First-principles data

## matlockite-type bismuth(III) oxybromide, sheet, 1 layer
DFT-LDA results
valence band maximum below the vacuum level: 7.30 eV
experiment: BiOBr (P4/nmm): ionisation energy 5.94 eV (as-prepared powder, UPS)